Simulation summary

rhombohedral yttrium gallium oxide YGaO₃ (R3c, No. 161) by r2SCAN meta-GGA => energy of formation -2.96 eV/atom